Computed values

compound; space group; system; functional; result
monoclinic ordered In0.25Ga0.5Al0.25As; C2/m; -; HSE06; mean density of states in a window of roughly ±0.2 eV centred on EF 0.299 states/eV per atom
orthorhombic V5Al; Cmmm; 5 GPa; r2SCAN; mean density of states in a window of roughly ±0.2 eV centred on EF 0.882 states/eV per atom
rhombohedral In2GeS; R-3m; -; PBEsol; "mean density of states in a window of roughly ±0.2 eV centred on EF 0.410 states/eV per atom; mean Fermi velocity ⟨vF⟩ 8.401 10⁵ m/s"
orthorhombic Sc2Si3; Imm2; -; r²SCAN-L; mean density of states in a window of roughly ±0.2 eV centred on EF 0.376 states/eV per atom